DFT results

Compound; Symmetry; Case; Theory; Remark; Result
a-Al2O3/a-InGa3Zn2O8 stack; -; "In atom (bonded to 6 O at 2.06 to 2.43 Å; 2.4 Å from the defect's centre; 5.3 Å into the amorphous InGa3Zn2O8 from the other interface) at an O vacancy (charge +2; 6.5 Å into the amorphous InGa3Zn2O8 from the interface) in a stack"; r2SCAN ΔSCF on HSE06 geometries; "atoms' shifts narrowly missed their lab check; one small model of the interface; includes a wider rearrangement of the stack; atoms move off their sites"; In 3d core-level shift relative to the same atom in the defect-free structure 0.43 eV
a-InGaO (In:Ga = 3:1); -; "In atom (neighbours O at 2.03, 2.04, 2.05 and 2.10 Å; nearest metal Ga at 3.14 Å; 2.17 Å from the defect) at an O vacancy (charge +2; the missing O was bonded to 3 In; nearest metals In at 2.2 Å, In at 2.3 Å, In at 2.4 Å, Ga at 3.6 Å and Ga at 3.8 Å)"; LAK ΔSCF on r2SCAN geometries; "not checked against measurements; a learned potential made the glass; includes a lasting rearrangement of the glass; without the cell's charged background, about 0.2 eV higher per unit of positive charge"; EB(In 3d) − ⟨EB(In 3d, defect-free film)⟩ 0.55 eV
amorphous In-Ga-Zn oxide (In:Ga:Zn = 3:2:1); -; "In atom (neighbours O at 1.98, 2.09, 2.12, 2.20 and 2.29 Å; nearest metal Ga at 2.93 Å; 2.26 Å from the defect) at an O vacancy (charge +2; the missing O was bonded to 1 In, 2 Ga and 1 Zn; nearest metals In at 2.3 Å, Zn at 2.4 Å, Ga at 2.6 Å, Ga at 2.7 Å and Ga at 3.1 Å)"; r2SCAN ΔSCF; "not checked against measurements; a learned potential made the glass; without the cell's charged background, about 0.2 eV higher per unit of positive charge"; EB(In 3d) − ⟨EB(In 3d, defect-free film)⟩ 0.24 eV
a-InZnO (In:Zn = 1:2); -; "In atom (neighbours O at 2.14, 2.16, 2.20, 2.23 and 2.25 Å; H at 1.90 Å; nearest metal Zn at 3.00 Å; 1.9 Å from the defect) at an O vacancy holding one H (charge +1; as H on metal; the missing O was bonded to 2 In and 2 Zn; nearest metals Zn at 1.9 Å, In at 2.0 Å, Zn at 2.3 Å, In at 2.4 Å and Zn at 3.3 Å)"; LAK ΔSCF on r2SCAN geometries; "not checked against measurements; a learned potential made the glass; without the cell's charged background, about 0.2 eV higher per unit of positive charge"; EB(In 3d) − ⟨EB(In 3d, defect-free film)⟩ -0.38 eV
a-InGaO (In:Ga = 2:1); -; "In atom (neighbours O at 2.12, 2.14, 2.15, 2.20, 2.21 and 2.22 Å; nearest metal Ga at 3.15 Å; 2.69 Å from the defect) at interstitial H (charge +1; as a hydroxyl; nearest metals In at 2.5 Å, In at 2.7 Å, Ga at 2.7 Å, In at 2.7 Å and In at 2.9 Å)"; HSE06 ΔSCF on r2SCAN geometries; "not checked against measurements; a learned potential made the glass; without the cell's charged background, about 0.2 eV higher per unit of positive charge"; EB(In 3d) − ⟨EB(In 3d, defect-free film)⟩ 0.30 eV
zinc-blende indium phosphide; -; C–Se defect pair (CP–SeP), charge 0, atom: In with 1 C at 2.20 Å, 2 P at 2.58 Å and 1 Se at 2.80 Å, 2.2 Å from the defect; PBEsol ΔSCF on r2SCAN geometries; "such values missed their lab check, which had only other elements; one k-point can split like atoms by about 0.3 eV"; In 3d core-level binding energy shift from the defect-free crystal 0.03 eV
amorphous In-Ga-Zn-O (In:Ga:Zn = 5:1:6); -; "In atom (with a share of the trapped electrons; neighbours O at 2.06, 2.13, 2.25 and 2.27 Å; nearest metal Zn at 3.18 Å; 1.96 Å from the defect) at an O vacancy with one H 3.2 Å away (charge -1; as H on metal; the missing O was bonded to 1 In, 1 Ga and 1 Zn; the metals nearest to the vacant site are In at 1.7 Å, In at 2.0 Å, In at 2.3 Å, Zn at 2.3 Å and Zn at 3.7 Å)"; HSE06 ΔSCF on r2SCAN geometries; "not checked against measurements; a learned potential made the glass; the structure isn't a minimum in HSE06; metals trap two of the electrons, and in HSE06 such forms are almost never as stable as charge +1; without the cell's charged background, about 0.2 eV higher per unit of positive charge"; EB(In 3d) − ⟨EB(In 3d, defect-free film)⟩ -0.41 eV
amorphous In-Ga-Zn-O (In:Ga:Zn = 2:3:1); -; "In atom (neighbours O at 2.07, 2.12, 2.20 and 2.23 Å; H at 1.78 Å; nearest metal Ga at 3.02 Å; 1.78 Å from the defect) at an O vacancy with one H 2.6 Å away (charge -1; as H on metal; the missing O was bonded to 3 In; the metals nearest to the vacant site are In at 1.5 Å, In at 2.0 Å, In at 2.3 Å, Ga at 3.1 Å and Zn at 3.2 Å)"; HSE06 ΔSCF on r2SCAN geometries; "not checked against measurements; a learned potential made the glass; metals trap two of the electrons, and in HSE06 such forms are almost never as stable as charge +1; without the cell's charged background, about 0.2 eV higher per unit of positive charge"; EB(In 3d) − ⟨EB(In 3d, defect-free film)⟩ -0.49 eV
In2O3 in the amorphous state; -; "In atom (with a share of the trapped electrons; neighbours O at 2.07, 2.12, 2.17 and 2.50 Å; nearest metal In at 2.89 Å; 1.9 Å from the defect) at an O vacancy with one H 3.3 Å away (charge -1; as H on metal; the missing O was bonded to 3 In; the metals nearest to the vacant site are In at 1.4 Å, In at 1.9 Å, In at 2.3 Å, In at 3.1 Å and In at 3.8 Å)"; r2SCAN ΔSCF; "not checked against measurements; a learned potential made the glass; metals trap two of the electrons, and in HSE06 such forms are almost never as stable as charge +1; without the cell's charged background, about 0.2 eV higher per unit of positive charge"; EB(In 3d) − ⟨EB(In 3d, defect-free film)⟩ -0.37 eV
amorphous In-Ga-Zn-O (In:Ga:Zn = 1:3:6); -; "In atom (neighbours O at 2.10, 2.11, 2.15 and 2.19 Å; H at 1.90 Å; nearest metal Zn at 3.22 Å; 1.9 Å from the defect) at an O vacancy holding two H (charge +2; as one H on metal and a hydroxyl; the missing O was bonded to 3 In and 1 Zn; nearest metals In at 2.2 Å, In at 2.4 Å, Zn at 2.5 Å, In at 3.1 Å and In at 3.2 Å)"; LAK ΔSCF on r2SCAN geometries; "not checked against measurements; a learned potential made the glass; without the cell's charged background, about 0.2 eV higher per unit of positive charge"; EB(In 3d) − ⟨EB(In 3d, defect-free film)⟩ 0.34 eV
amorphous SiO2 on amorphous InGaZnO4; -; "In atom (bonded to 6 O at 2.03 to 2.27 Å; bonded to the added O; 4.6 Å into the amorphous InGaZnO4 from the interface) at interstitial O (charge -2; 3.6 Å into the amorphous InGaZnO4 from the interface) in a stack"; PBEsol ΔSCF on HSE06 geometries; "atoms' shifts narrowly missed their lab check; one small model of the interface; includes a wider rearrangement of the stack"; "In 3d core-level shift relative to the same atom in the defect-free structure -0.83 eV; initial-state In 3d binding energy shift relative to the same atom in the defect-free structure -0.85 eV; In 3d ΔBE, final-state part (with defect minus without, same atom) 0.02 eV"
amorphous In-Ga-Zn-O (In:Ga:Zn = 10:1:1); -; "In atom (neighbours O at 2.12, 2.17, 2.18, 2.21 and 2.39 Å; H at 1.82 Å; nearest metal Ga at 3.15 Å; 1.82 Å from the defect) at an O vacancy with one H 2.6 Å away (charge -1; as H on metal; the missing O was bonded to 3 In; the metals nearest to the vacant site are In at 1.9 Å, In at 2.2 Å, In at 2.3 Å, In at 2.9 Å and Zn at 3.2 Å)"; LAK ΔSCF on r2SCAN geometries; "not checked against measurements; a learned potential made the glass; it may ionize in a larger cell; metals trap two of the electrons, and in HSE06 such forms are almost never as stable as charge +1; without the cell's charged background, about 0.2 eV higher per unit of positive charge"; EB(In 3d) − ⟨EB(In 3d, defect-free film)⟩ -0.37 eV
amorphous In-Ga-Zn-O (In:Ga:Zn = 2:1:2); -; "In atom (neighbours O at 2.03, 2.06, 2.11, 2.24 and 2.46 Å; nearest metal Zn at 3.08 Å), melt-quench model no. 6, without defects"; LAK ΔSCF on r2SCAN geometries; "not checked against measurements; a learned potential made the glass"; EB(In 3d) − ⟨EB(In 3d, defect-free film)⟩ 0.21 eV
amorphous In-Ga-Zn-O (In:Ga:Zn = 4:1:1); -; "In atom (with a share of the trapped electrons; neighbours O at 2.10, 2.13, 2.30 and 2.34 Å; nearest metal In at 3.08 Å; 1.76 Å from the defect) at an O vacancy (charge 0; the missing O was bonded to 4 In; nearest metals In at 1.8 Å, In at 2.0 Å, In at 2.4 Å, In at 2.7 Å and In at 3.6 Å)"; HSE06 ΔSCF on r2SCAN geometries; "not checked against measurements; a learned potential made the glass; it may ionize in a larger cell"; EB(In 3d) − ⟨EB(In 3d, defect-free film)⟩ -0.67 eV
a-HfO2/a-InGaZn4O7 stack; -; "In atom (bonded to 6 O at 2.12 to 2.25 Å; 4.1 Å from the defect's centre; 4.1 Å into the amorphous InGaZn4O7 from the interface) at a Zn vacancy with added H (charge -1; 1.4 Å into the amorphous InGaZn4O7 from the interface) in a stack"; HSE06 ΔSCF; "atoms' shifts narrowly missed their lab check; one small model of the interface; includes a wider rearrangement of the stack; the passivant doesn't stay bonded at the defect"; In 3d binding energy shift relative to the average inside the defect-free amorphous InGaZn4O7 -0.54 eV
amorphous In-Ga-Zn oxide (In:Ga:Zn = 5:1:3); -; "In atom (neighbours O at 2.06, 2.09, 2.15 and 2.19 Å; H at 1.84 Å; nearest metal Zn at 3.15 Å; 1.84 Å from the defect) at an O vacancy holding two H (charge 0; as two H on metals; the missing O was bonded to 2 In and 2 Zn; nearest metals In at 2.1 Å, Zn at 2.3 Å, In at 2.4 Å, Zn at 2.6 Å and Zn at 3.7 Å)"; r2SCAN ΔSCF; "not checked against measurements; a learned potential made the glass"; EB(In 3d) − ⟨EB(In 3d, defect-free film)⟩ -0.13 eV
bixbyite In2O3(001) capped with amorphous Al2O3; -; "In atom (bonded to 5 O at 2.06 to 2.22 Å and 1 Cl at 2.45 Å; bonded to the added Cl; 4.0 Å into the bixbyite In2O3 from the interface) at an O vacancy with added Cl (charge +1; 2.5 Å into the bixbyite In2O3 from the interface) in a stack"; PBEsol ΔSCF on HSE06 geometries; "atoms' shifts narrowly missed their lab check; one small model of the interface; includes a wider rearrangement of the stack"; "In 3d core-level shift relative to the same atom in the defect-free structure 0.45 eV; initial-state In 3d binding energy shift relative to the same atom in the defect-free structure 0.55 eV; In 3d ΔBE, final-state part (with defect minus without, same atom) -0.10 eV"
a-InGaO (In:Ga = 1:5); -; "In atom (neighbours O at 2.11, 2.11, 2.13, 2.19, 2.21 and 2.46 Å; nearest metal Ga at 2.94 Å), melt-quench model no. 6, without defects"; HSE06 ΔSCF on r2SCAN geometries; "not checked against measurements; a learned potential made the glass"; EB(In 3d) − ⟨EB(In 3d, defect-free film)⟩ -0.04 eV
amorphous InGaZnO4; -; "In atom (with a share of the trapped electrons; neighbours O at 2.13, 2.26, 2.32, 2.33 and 2.60 Å; nearest metal In at 2.93 Å; 2.01 Å from the defect) at an O vacancy with one H 4.2 Å away (charge -1; as H on metal; the missing O was bonded to 2 In, 1 Ga and 1 Zn; the metals nearest to the vacant site are In at 1.6 Å, In at 2.0 Å, Zn at 2.2 Å, Ga at 3.3 Å and Ga at 3.4 Å)"; HSE06 ΔSCF on r2SCAN geometries; "not checked against measurements; a learned potential made the glass; metals trap two of the electrons, and in HSE06 such forms are almost never as stable as charge +1; without the cell's charged background, about 0.2 eV higher per unit of positive charge"; EB(In 3d) − ⟨EB(In 3d, defect-free film)⟩ -0.65 eV
a-InZnO (In:Zn = 2:1); -; "In atom (with a share of the trapped electrons; neighbours O at 2.07, 2.40, 2.41 and 2.46 Å; nearest metal In at 3.00 Å; 1.59 Å from the defect) at an O vacancy (charge 0; the missing O was bonded to 3 In and 1 Zn; nearest metals In at 1.6 Å, In at 2.1 Å, In at 2.4 Å, Zn at 2.7 Å and In at 3.7 Å)"; HSE06 ΔSCF on r2SCAN geometries; "not checked against measurements; a learned potential made the glass; it may ionize in a larger cell"; EB(In 3d) − ⟨EB(In 3d, defect-free film)⟩ -0.57 eV
a-InGaO (In:Ga = 1:1); -; "In atom (neighbours O at 2.08, 2.08, 2.13, 2.19 and 2.23 Å; nearest metal Ga at 3.00 Å; 2.73 Å from the defect) at interstitial H (charge +1; as a hydroxyl; nearest metals Ga at 2.3 Å, Ga at 2.5 Å, In at 2.7 Å, In at 2.8 Å and Ga at 3.3 Å)"; r2SCAN ΔSCF; "not checked against measurements; a learned potential made the glass; includes a lasting rearrangement of the glass; without the cell's charged background, about 0.2 eV higher per unit of positive charge"; EB(In 3d) − ⟨EB(In 3d, defect-free film)⟩ 0.42 eV
a-HfO2/a-InGa3Zn2O8 stack; -; "In atom (bonded to 6 O at 2.09 to 2.38 Å; 2.3 Å from the defect's centre; 2.8 Å into the amorphous InGa3Zn2O8 from the interface) at interstitial H (charge +1; 0.9 Å into the amorphous InGa3Zn2O8 from the interface) in a stack"; HSE06 ΔSCF; "atoms' shifts narrowly missed their lab check; one small model of the interface"; In 3d binding energy shift relative to the average inside the defect-free amorphous InGa3Zn2O8 0.64 eV
amorphous In-Ga-Zn-O (In:Ga:Zn = 1:2:1); -; "In atom (with a share of the trapped electrons; neighbours O at 2.20, 2.31, 2.38 and 2.39 Å; nearest metal Zn at 2.74 Å; 3.99 Å from the defect) at interstitial H (charge -1; as a hydroxyl; nearest metals Zn at 2.5 Å, Ga at 2.5 Å, Ga at 2.6 Å, Zn at 2.9 Å and Ga at 3.1 Å)"; LAK ΔSCF on r2SCAN geometries; "not checked against measurements; a learned potential made the glass; it may ionize in a larger cell; metals trap two of the electrons, and in HSE06 such forms are almost never as stable as charge +1; includes a lasting rearrangement of the glass; without the cell's charged background, about 0.2 eV higher per unit of positive charge"; EB(In 3d) − ⟨EB(In 3d, defect-free film)⟩ -0.68 eV
amorphous In-Ga-Zn-O (In:Ga:Zn = 1:4:1); -; random atom, pristine; LAK ΔSCF on r2SCAN geometries; "not checked against measurements; a learned potential made the glass"; "highest In 3d core-level shift among 16 sites, relative to the mean In 3d binding energy of the defect-free film 0.64 eV; In 3d ΔBE spread (1σ over 16 sites) 0.33 eV; mean In 3d core-level binding-energy shift over the 6 sites bonded to 5 O (relative to the In mean in the defect-free film) -0.01 eV; mean In 3d core-level binding-energy shift over the 8 sites bonded to 6 O (relative to the In mean in the defect-free film) -0.10 eV; O 1s core-level shift (CLS) averaged over 64 sites and referenced to the mean O binding energy in the defect-free film -0.05 eV; lowest O 1s core-level shift among 64 sites, relative to the mean O 1s binding energy of the defect-free film -1.02 eV"
amorphous In-Zn oxide (In:Zn = 1:1); -; "In atom (with a share of the trapped electrons; neighbours O at 2.08, 2.11 and 2.28 Å; nearest metal In at 2.82 Å; 3.17 Å from the defect) at interstitial H (charge -1; as a hydroxyl; nearest metals In at 2.6 Å, In at 2.7 Å, In at 3.2 Å, In at 3.2 Å and In at 3.4 Å)"; LAK ΔSCF on r2SCAN geometries; "not checked against measurements; a learned potential made the glass; it may ionize in a larger cell; metals trap two of the electrons, and in HSE06 such forms are almost never as stable as charge +1; without the cell's charged background, about 0.2 eV higher per unit of positive charge"; EB(In 3d) − ⟨EB(In 3d, defect-free film)⟩ -0.37 eV
a-InZnO (In:Zn = 5:1); -; "In atom (neighbours O at 2.15, 2.17, 2.21, 2.25 and 2.30 Å; H at 1.88 Å; nearest metal In at 3.07 Å; 1.88 Å from the defect) at an O vacancy holding one H (charge +1; as H on metal; the missing O was bonded to 3 In; nearest metals In at 1.9 Å, In at 2.0 Å, In at 2.1 Å, Zn at 3.5 Å and In at 3.5 Å)"; LAK ΔSCF on r2SCAN geometries; "not checked against measurements; a learned potential made the glass; without the cell's charged background, about 0.2 eV higher per unit of positive charge"; EB(In 3d) − ⟨EB(In 3d, defect-free film)⟩ 0.17 eV
amorphous In-Ga-Zn-O (In:Ga:Zn = 1:1:2); -; metal with a share of the trapped electrons at an O vacancy (charge 0); LAK ΔSCF on r2SCAN geometries; "not checked against measurements; a learned potential made the glass; some sites may ionize in a larger cell; some sites aren't minima in HSE06; some sites include a lasting rearrangement of the glass"; "In 3d ⟨ΔEb⟩ over 17 In sites (zero at the mean In binding energy of the film without defects) -0.28 eV; lowest shift in In 3d core-electron binding energy (ΔCEBE) among 17 indium sites, measured from the indium mean in the defect-free film -0.82 eV; In 3d chemical shift with respect to the average In 3d binding energy in the defect-free film, highest of 17 sites where that atom is indium -0.03 eV; site-to-site variation (1σ) in the In 3d core-level shift across the 17 sites where the atom in question is In 0.21 eV; mean In 3d core-level binding-energy shift over the 12 sites bonded to 4 O (relative to the In mean in the defect-free film) -0.29 eV; mean In 3d core-level binding-energy shift over the 3 sites bonded to 5 O (relative to the In mean in the defect-free film) -0.18 eV"
zinc-blende ZnSe; F-43m; In–vacancy defect pair (InZn–VZn), charge -1, atom: In with 4 Se at 2.53 to 2.62 Å, part of the defect; HSE06 ΔSCF on r2SCAN geometries; such values missed their lab check, which had only other elements; In 3d core-level shift with respect to In_Zn in the +1 charge state -0.80 eV
amorphous In-Ga oxide (In:Ga = 1:2); -; "In atom (neighbours O at 2.02, 2.07, 2.17, 2.18 and 2.24 Å; nearest metal Ga at 3.08 Å; 3.07 Å from the defect) at an O vacancy (charge +2; the missing O was bonded to 1 In and 2 Ga; nearest metals Ga at 2.4 Å, In at 2.5 Å, Ga at 2.5 Å, In at 3.1 Å and Ga at 3.6 Å)"; LAK ΔSCF on r2SCAN geometries; "not checked against measurements; a learned potential made the glass; includes a lasting rearrangement of the glass; without the cell's charged background, about 0.2 eV higher per unit of positive charge"; EB(In 3d) − ⟨EB(In 3d, defect-free film)⟩ 0.03 eV
a-Al2O3/a-InGaZnO4 stack; -; "In atom (bonded to 5 O at 2.07 to 2.37 Å and 1 N at 2.29 Å; bonded to the added N; 0.5 Å into the amorphous Al2O3 from the interface) at an O vacancy with added N (charge +5; 1.8 Å into the amorphous Al2O3 from the interface) in a stack"; r2SCAN ΔSCF on HSE06 geometries; "atoms' shifts narrowly missed their lab check; one small model of the interface; includes a wider rearrangement of the stack; an unsure alignment; atoms move off their sites"; In 3d core-level shift relative to the same atom in the defect-free structure 1.20 eV
amorphous In-Ga-Zn-O (In:Ga:Zn = 2:1:1); -; "In atom (neighbours O at 2.04, 2.09, 2.30 and 2.37 Å; H at 1.73 Å; nearest metal In at 3.34 Å; 1.73 Å from the defect) at an O vacancy holding two H (charge 0; as two H on metals; the missing O was bonded to 3 In; nearest metals In at 1.9 Å, In at 2.1 Å, In at 2.3 Å, In at 3.1 Å and Ga at 3.4 Å)"; HSE06 ΔSCF on r2SCAN geometries; "not checked against measurements; a learned potential made the glass"; EB(In 3d) − ⟨EB(In 3d, defect-free film)⟩ 0.10 eV
amorphous In-Ga-Zn-O (In:Ga:Zn = 1:1:4); -; "metal with a share of the trapped electrons at interstitial H (charge -1; with two electrons trapped on metals)"; r2SCAN ΔSCF; "not checked against measurements; a learned potential made the glass; without the cell's charged background, about 0.2 eV higher per unit of positive charge; some sites may ionize in a larger cell; some sites aren't minima in HSE06; some sites include a lasting rearrangement of the glass; most sites are probably less stable than at charge +1"; "In 3d ⟨ΔEb⟩ over 26 In sites (zero at the mean In binding energy of the film without defects) -0.44 eV; lowest shift in In 3d core-electron binding energy (ΔCEBE) among 26 indium sites, measured from the indium mean in the defect-free film -0.77 eV; In 3d chemical shift with respect to the average In 3d binding energy in the defect-free film, highest of 26 sites where that atom is indium 0.13 eV; mean In 3d core-level binding-energy shift over the 12 sites bonded to 3 O (relative to the In mean in the defect-free film) -0.34 eV; mean In 3d core-level binding-energy shift over the 10 sites bonded to 4 O (relative to the In mean in the defect-free film) -0.46 eV; mean In 3d core-level binding-energy shift over the 3 sites bonded to 5 O (relative to the In mean in the defect-free film) -0.65 eV"